Simulation summary

Calculations on Mg2CoWO6 (P21/c) with r²SCAN+U shifted to the HSE06 gap yield a threshold energy for direct absorption of 1 per micrometer of 3.64 eV, a computed absorption onset energy minus bandgap of 0.08 eV, a threshold energy for direct absorption of 10 per micrometer of 3.85 eV, a direct contribution to the absorption coefficient at 589 nm of 0.00 per μm and a photovoltaic efficiency limit of a 0.5 μm film from direct optical transitions of 0.8 %. Calculations on BaSn2O2(OH)2 (P21/m, #11) with r²SCAN+rVV10 shifted to the HSE06 gap yield a threshold energy for direct absorption of 1 per micrometer of 2.98 eV, a computed absorption onset energy minus bandgap of 0.33 eV, a threshold energy for direct absorption of 10 per micrometer of 3.52 eV, a direct contribution to the absorption coefficient at 589 nm of 0.00 per μm and a photovoltaic efficiency limit of a 0.5 μm film from direct optical transitions of 4.2 %. Calculations on H2SeO3 (P212121, #19) with r²SCAN+rVV10 shifted to the HSE06 gap yield a threshold energy for direct absorption of 1 per micrometer of 6.21 eV, a computed absorption onset energy minus bandgap of 0.19 eV, a threshold energy for direct absorption of 10 per micrometer of 6.66 eV, a direct contribution to the absorption coefficient at 589 nm of 0.00 per μm and a photovoltaic efficiency limit of a 0.5 μm film from direct optical transitions of 0.0 %. Calculations on CaFeO2Br (C2/m, #12) with r²SCAN+U shifted to the HSE06 gap yield a threshold energy for direct absorption of 1 per micrometer of 3.74 eV, a computed absorption onset energy minus bandgap of 0.04 eV, a threshold energy for direct absorption of 10 per micrometer of 3.92 eV, a direct contribution to the absorption coefficient at 589 nm of 0.00 per μm and a photovoltaic efficiency limit of a 0.5 μm film from direct optical transitions of 0.4 %. With r²SCAN+rVV10 shifted to the HSE06 gap, we obtain for CsSrTmBr6 (P312) (remark: 4f levels left out) a threshold energy for direct absorption of 1 per micrometer of 6.12 eV, a computed absorption onset energy minus bandgap of 0.08 eV, a threshold energy for direct absorption of 10 per micrometer of 6.23 eV, a direct contribution to the absorption coefficient at 589 nm of 0.00 per μm and a photovoltaic efficiency limit of a 0.5 μm film from direct optical transitions of 0.0 %. With r²SCAN shifted to the HSE06 gap, we obtain for CsTlV2O6 (C2/c, #15) a threshold energy for direct absorption of 1 per micrometer of 4.12 eV, a computed absorption onset energy minus bandgap of 0.19 eV, a threshold energy for direct absorption of 10 per micrometer of 4.16 eV, a direct contribution to the absorption coefficient at 589 nm of 0.00 per μm and a photovoltaic efficiency limit of a 0.5 μm film from direct optical transitions of 0.0 %. With r²SCAN shifted to the HSE06 gap, we obtain for Sr2Cu5F14 (C2/c, #15) a threshold energy for direct absorption of 1 per micrometer of 4.70 eV, a computed absorption onset energy minus bandgap of 0.24 eV, a threshold energy for direct absorption of 10 per micrometer of 5.05 eV, a direct contribution to the absorption coefficient at 589 nm of 0.00 per μm and a photovoltaic efficiency limit of a 0.5 μm film from direct optical transitions of 0.0 %. Calculations on Sr2ErBiO6 (P21/c, #14) with r²SCAN shifted to the HSE06 gap (remark: 4f levels left out) yield a threshold energy for direct absorption of 1 per micrometer of 4.14 eV, a computed absorption onset energy minus bandgap of 0.35 eV, a threshold energy for direct absorption of 10 per micrometer of 4.35 eV, a direct contribution to the absorption coefficient at 589 nm of 0.00 per μm and a photovoltaic efficiency limit of a 0.5 μm film from direct optical transitions of 0.0 %. Calculations on FrAgCl2 (Cmcm, #63) with r²SCAN+rVV10 shifted to the HSE06 gap yield a threshold energy for direct absorption of 1 per micrometer of 4.08 eV, a computed absorption onset energy minus bandgap of 0.40 eV, a threshold energy for direct absorption of 10 per micrometer of 5.59 eV, a direct contribution to the absorption coefficient at 589 nm of 0.00 per μm and a photovoltaic efficiency limit of a 0.5 μm film from direct optical transitions of 0.0 %. Calculations on CrAsO4 (Cmcm, #63) with r²SCAN+U shifted to the HSE06 gap yield a threshold energy for direct absorption of 1 per micrometer of 4.35 eV, a computed absorption onset energy minus bandgap of 0.39 eV, a threshold energy for direct absorption of 10 per micrometer of 5.62 eV, a direct contribution to the absorption coefficient at 589 nm of 0.00 per μm and a photovoltaic efficiency limit of a 0.5 μm film from direct optical transitions of 0.0 %. With r²SCAN shifted to the HSE06 gap, we obtain for TlHF2 (I4/mcm) a threshold energy for direct absorption of 1 per micrometer of 4.84 eV, a computed absorption onset energy minus bandgap of 0.24 eV, a threshold energy for direct absorption of 10 per micrometer of 5.42 eV, a direct contribution to the absorption coefficient at 589 nm of 0.00 per μm and a photovoltaic efficiency limit of a 0.5 μm film from direct optical transitions of 0.0 %. Calculations on BaZnCoF6 (C2/c, #15) with r²SCAN+U shifted to the HSE06 gap yield a threshold energy for direct absorption of 1 per micrometer of 6.79 eV, a computed absorption onset energy minus bandgap of 1.76 eV, a threshold energy for direct absorption of 10 per micrometer of 7.96 eV, a direct contribution to the absorption coefficient at 589 nm of 0.00 per μm and a photovoltaic efficiency limit of a 0.5 μm film from direct optical transitions of 0.0 %. With r²SCAN shifted to the HSE06 gap, we obtain for ReP2O7 (P21, #4) a threshold energy for direct absorption of 1 per micrometer of 3.54 eV, a computed absorption onset energy minus bandgap of 0.15 eV, a threshold energy for direct absorption of 10 per micrometer of 3.79 eV, a direct contribution to the absorption coefficient at 589 nm of 0.00 per μm and a photovoltaic efficiency limit of a 0.5 μm film from direct optical transitions of 1.1 %. Calculations on NaSbBr2Cl4 (P42/m, #84) with r²SCAN+rVV10 shifted to the HSE06 gap yield a threshold energy for direct absorption of 1 per micrometer of 2.88 eV, a computed absorption onset energy minus bandgap of 0.09 eV, a threshold energy for direct absorption of 10 per micrometer of 3.26 eV, a direct contribution to the absorption coefficient at 589 nm of 0.00 per μm and a photovoltaic efficiency limit of a 0.5 μm film from direct optical transitions of 5.9 %. With r²SCAN+rVV10 shifted to the HSE06 gap, we obtain for C17H16ClN2O2P (P-1, #2) a threshold energy for direct absorption of 1 per micrometer of 3.79 eV, a computed absorption onset energy minus bandgap of 0.13 eV, a threshold energy for direct absorption of 10 per micrometer of 4.06 eV, a direct contribution to the absorption coefficient at 589 nm of 0.00 per μm and a photovoltaic efficiency limit of a 0.5 μm film from direct optical transitions of 0.3 %. With r²SCAN shifted to the HSE06 gap, we obtain for hexagonal Tb(OH)3 (P63/m, #176) (remark: 4f levels left out) a threshold energy for direct absorption of 1 per micrometer of 5.54 eV, a computed absorption onset energy minus bandgap of 0.06 eV, a threshold energy for direct absorption of 10 per micrometer of 6.59 eV, a direct contribution to the absorption coefficient at 589 nm of 0.00 per μm and a photovoltaic efficiency limit of a 0.5 μm film from direct optical transitions of 0.0 %. Calculations on Y5AgS8 (I-4) with r²SCAN shifted to the HSE06 gap yield a threshold energy for direct absorption of 1 per micrometer of 2.93 eV, a computed absorption onset energy minus bandgap of 0.37 eV, a threshold energy for direct absorption of 10 per micrometer of 3.54 eV, a direct contribution to the absorption coefficient at 589 nm of 0.00 per μm and a photovoltaic efficiency limit of a 0.5 μm film from direct optical transitions of 4.6 %. With r²SCAN+rVV10 shifted to the HSE06 gap, we obtain for Rb2BeGeCl6 (R3m, #160) a threshold energy for direct absorption of 1 per micrometer of 4.65 eV, a computed absorption onset energy minus bandgap of 0.18 eV, a threshold energy for direct absorption of 10 per micrometer of 4.77 eV, a direct contribution to the absorption coefficient at 589 nm of 0.00 per μm and a photovoltaic efficiency limit of a 0.5 μm film from direct optical transitions of 0.0 %. With r²SCAN shifted to the HSE06 gap, we obtain for KCa2ReN4 (Pmn21, #31) a threshold energy for direct absorption of 1 per micrometer of 4.11 eV, a computed absorption onset energy minus bandgap of 0.14 eV, a threshold energy for direct absorption of 10 per micrometer of 4.15 eV, a direct contribution to the absorption coefficient at 589 nm of 0.00 per μm and a photovoltaic efficiency limit of a 0.5 μm film from direct optical transitions of 0.0 %. With r²SCAN shifted to the HSE06 gap, we obtain for ZnAs2O4 (P42/mbc) a threshold energy for direct absorption of 1 per micrometer of 4.53 eV, a computed absorption onset energy minus bandgap of 0.34 eV, a threshold energy for direct absorption of 10 per micrometer of 4.86 eV, a direct contribution to the absorption coefficient at 589 nm of 0.00 per μm and a photovoltaic efficiency limit of a 0.5 μm film from direct optical transitions of 0.0 %. Calculations on C2H5N3OS (P21/c, #14) with r²SCAN+rVV10 shifted to the HSE06 gap yield a threshold energy for direct absorption of 1 per micrometer of 4.97 eV, a computed absorption onset energy minus bandgap of 0.10 eV, a threshold energy for direct absorption of 10 per micrometer of 5.08 eV, a direct contribution to the absorption coefficient at 589 nm of 0.00 per μm and a photovoltaic efficiency limit of a 0.5 μm film from direct optical transitions of 0.0 %. With r²SCAN shifted to the HSE06 gap, we obtain for ZnGaAlS4 (I-4, #82) a threshold energy for direct absorption of 1 per micrometer of 4.12 eV, a computed absorption onset energy minus bandgap of 0.04 eV, a threshold energy for direct absorption of 10 per micrometer of 4.72 eV, a direct contribution to the absorption coefficient at 589 nm of 0.00 per μm and a photovoltaic efficiency limit of a 0.5 μm film from direct optical transitions of 0.0 %. Calculations on SrCo3(CO3)4 (R3) with r²SCAN+U shifted to the HSE06 gap yield a threshold energy for direct absorption of 1 per micrometer of 4.75 eV, a computed absorption onset energy minus bandgap of 0.08 eV, a threshold energy for direct absorption of 10 per micrometer of 5.90 eV, a direct contribution to the absorption coefficient at 589 nm of 0.00 per μm and a photovoltaic efficiency limit of a 0.5 μm film from direct optical transitions of 0.0 %. Calculations on La2SeF4 (R-3m) with r²SCAN shifted to the HSE06 gap yield a threshold energy for direct absorption of 1 per micrometer of 4.27 eV, a computed absorption onset energy minus bandgap of 0.01 eV, a threshold energy for direct absorption of 10 per micrometer of 4.51 eV, a direct contribution to the absorption coefficient at 589 nm of 0.00 per μm and a photovoltaic efficiency limit of a 0.5 μm film from direct optical transitions of 0.0 %.